- tetragonal CuMgO2 (#141): GGA-PBEsol electronic DOS in a window of about ±0.2 eV centered on the Fermi energy 0.387 states/eV per atom, E − E(P21/m) -22.21 meV per atom
- tetragonal Nb2V2HfN5 (#107): GGA-PBE electronic DOS in a window of about ±0.2 eV centered on the Fermi energy 0.576 states/eV per atom
- TiVO4 (I-4m2): r²SCAN electronic DOS in a window of about ±0.2 eV centered on the Fermi energy 0.546 states/eV per atom, spin polarization P close to the Fermi level 99.99 %, largest on-site spin moment 0.857 μB
- TaNbAsP (Imm2), -0.8% biaxial strain in the (100) plane: GGA-PBE (remark: doubtful: the k-mesh, or the interpolation on it, may be too coarse) electronic DOS in a window of about ±0.2 eV centered on the Fermi energy 0.146 states/eV per atom
- tetragonal ScLa2O2 (#139): r²SCAN (remark: doubtful: a missing or small moment may come from starting with too little spin, or none) electronic DOS in a window of about ±0.2 eV centered on the Fermi energy 1.402 states/eV per atom
- CeOTe (P3m1), +0.8% biaxial strain in the (11-20) plane: GGA-PBE (remark: doubtful) electronic DOS in a window of about ±0.2 eV centered on the Fermi energy 0.730 states/eV per atom, spin polarization P close to the Fermi level 30.88 %
- tetragonal Ru4Nb3Ti (#123), (001) plane strained biaxially by -3.6%: GGA-PBEsol electronic DOS in a window of about ±0.2 eV centered on the Fermi energy 1.014 states/eV per atom
- tetragonal MoGeSi (#107), (001) plane strained biaxially by +1%: GGA-PBE (remark: doubtful) electronic DOS in a window of about ±0.2 eV centered on the Fermi energy 0.129 states/eV per atom